| Formula | Symmetry | System | Method | Result |
|---|---|---|---|---|
| Cd3Os4Si3 | C2/m, No. 12 | - | DFT (r2SCAN) | lattice constant a 14.30 Å; lattice constant b 3.009 Å; lattice constant c 7.223 Å; density 12.94 g/cm³; mean distance to the nearest neighbour 2.516 Å; β of the conventional cell 102.5 ° |
| ordered MgZnSi0.5Ge0.5S4 | C2/m, No. 12 | aluminum-on-zinc substitution, site fraction 1/4 | DFT (r2SCAN) | lattice constant a 12.54 Å; lattice constant b 7.238 Å; lattice constant c 7.210 Å; mean distance from the doped site to its 6 nearest neighbours 2.430 Å; change in volume per atom -0.219 % |